Calculated properties

- monoclinic ordered In0.2Ga0.6Al0.2As0.4Sb0.6 in Cm, at 6 GPa: r2SCAN lowest zone-center optical phonon frequency (negative if imaginary) 34.29 cm^-1
- Pd3In in Pm-3m, +0.75% biaxial strain in the (111) plane: HSE06 lowest zone-center optical phonon frequency (negative if imaginary) 114.3 cm^-1
- CsMgAuS2 in Cmme: PBEsol lowest zone-center optical phonon frequency (negative if imaginary) 26.82 cm^-1, average ε∞ 4.998, zero-frequency electronic refractive index (directional average) 2.236
- monoclinic Sn2TiS5Se in Cm: r2SCAN+rVV10 lowest zone-center optical phonon frequency (negative if imaginary) -69.13 cm^-1
- trigonal GeAlSbSe in P3m1: BEEF-vdW lowest zone-center optical phonon frequency (negative if imaginary) 53.30 cm^-1
- Hf2As2Se in P-3m1: AM05 lowest zone-center optical phonon frequency (negative if imaginary) 59.11 cm^-1
- cubic Ni6In2C in Fm-3m: PBEsol lowest zone-center optical phonon frequency (negative if imaginary) 93.78 cm^-1, λep 0.255, electron mean free path at room temperature 6.329 nm
- trigonal TlSnGaF6 in P3: r2SCAN+rVV10 lowest zone-center optical phonon frequency (negative if imaginary) -54.08 cm^-1
- Ca2OTe in I-42d, on the lattice of Cd2OTe: r2SCAN lowest zone-center optical phonon frequency (negative if imaginary) -51.30 cm^-1
- tetragonal Al3BN2P2 in P-4m2: PBEsol lowest zone-center optical phonon frequency (negative if imaginary) 155.2 cm^-1, average κL at room temperature 87.99 W m-1 K-1, lattice contribution to the thermal conductivity normal to the c axis at room temperature 101.6 W m-1 K-1, c-axis lattice thermal conductivity at room temperature 60.79 W m-1 K-1, average κL at room temperature (isotopically pure) 88.84 W m-1 K-1
- orthorhombic ordered CsLi2As0.5Sb0.5 in Pmm2: r2SCAN+D4 lowest zone-center optical phonon frequency (negative if imaginary) 29.79 cm^-1
- trigonal MgO in P3m1: r2SCAN lowest zone-center optical phonon frequency (negative if imaginary) 87.96 cm^-1, average κL at room temperature 74.57 W m-1 K-1, lattice contribution to the thermal conductivity normal to the c axis at room temperature 83.75 W m-1 K-1, average κL at room temperature (isotopically pure) 82.64 W m-1 K-1; vs measured: MgO (Fm-3m): thermal conductivity 42 W/(m K) (ceramic, 293 K, commercial material); MgO (NaCl structure, Fm-3m): thermal conductivity 37 W/(m K)
- triclinic Cs3ZnF6 in P-1: HSE06 (remark: doubtful: this method may have relaxed the cell to another structure than the given one) lowest zone-center optical phonon frequency (negative if imaginary) 23.17 cm^-1
- tetragonal Sn4S5 in I4/m, +2.4% biaxial strain in the (110) plane, other dimensions held: PBEsol lowest zone-center optical phonon frequency (negative if imaginary) 40.32 cm^-1
- Ba3FeBi2O9 in P-3m1, at 6 GPa: r2SCAN lowest zone-center optical phonon frequency (negative if imaginary) 87.58 cm^-1
- monoclinic ordered Sc2Se1.5S0.5Te in C2, +2% biaxial strain in the (010) plane: r2SCAN lowest zone-center optical phonon frequency (negative if imaginary) 34.09 cm^-1
- hexagonal GeSb4Te7 in P-3m1: LDA lowest zone-center optical phonon frequency (negative if imaginary) 21.28 cm^-1
- GeSi5C5Sn in P3m1, at 20 GPa: PBEsol lowest zone-center optical phonon frequency (negative if imaginary) 42.42 cm^-1
- trigonal Ti6C in P-31m, on the lattice of Ti6N: r2SCAN lowest zone-center optical phonon frequency (negative if imaginary) 138.9 cm^-1
- trigonal ordered PbSi0.25Ge0.75 in P3m1, -2.25% biaxial strain in the (10-10) plane, other dimensions held: PBEsol lowest zone-center optical phonon frequency (negative if imaginary) 16.97 cm^-1
- NiAs-type ScTe, +3% uniaxial strain along [11-20]: PET-MAD-S 1.6 (machine-learned potential) lowest zone-center optical phonon frequency (negative if imaginary) 116.1 cm^-1
- rhombohedral AgTaCl6 in R-3, +1.5% biaxial strain in the (0001) plane: PET-OMAD-S+D3(BJ) (machine-learned potential) lowest zone-center optical phonon frequency (negative if imaginary) 51.55 cm^-1
- monoclinic V2CP2 in C2/m: rVV10 lowest zone-center optical phonon frequency (negative if imaginary) 120.2 cm^-1
- monoclinic In2O3 in C2/m: r2SCAN lowest zone-center optical phonon frequency (negative if imaginary) 67.30 cm^-1, average ε∞ 4.852, zero-frequency electronic refractive index (directional average) 2.203; vs measured: In2O3 (Ia-3): electronic permittivity 3.95; In2O3 (cubic, Ia-3): refractive index 2.093 (at 589 nm)